Computed values

[r2SCAN meta-GGA] Mg4AsPN6 in Cm: bulk modulus = 154 GPa
[DFT-LDA] PbGe3 in C2/m: bulk modulus = 57 GPa
[DFT (PBEsol)] Y6TeS12 in R-3: bulk modulus = 67 GPa
[PET-OMat-S (machine-learned potential)] Cd5S4Se in Cm: bulk modulus = 51 GPa
[DFT (PBEsol)] Hf1 O1 Y3 in Pm-3m, No. 221: bulk modulus = 83 GPa
[SevenNet-0 (machine-learned potential)] Mg2 Nb1 O6 Sc1 in R3, No. 146: bulk modulus = 155 GPa
[rVV10] Re3 S5 Te3 Ti1 in P3m1, No. 156: bulk modulus = 42 GPa
[PET-MAD-S 1.6 (machine-learned potential)] C4 Ge7 Sn1 in C2, No. 5 (remark: doubtful: the cell is unstable against strain in DFT): bulk modulus = 119 GPa
[DFT (PBEsol)] Ge2 Li1 Na3 Se8 Zn2 in P1, No. 1: bulk modulus = 29 GPa
[PET-MAD-S 1.6 (machine-learned potential)] AgZn2InS4 in I-42m: bulk modulus = 65 GPa
[PET-OMAD-S+D3(BJ) (machine-learned potential)] Al1 Ga2 In2 P5 in Imm2, No. 44: bulk modulus = 78 GPa
[rVV10] Mo1 S2 Se2 Ta1 in P-6m2, No. 187: bulk modulus = 52 GPa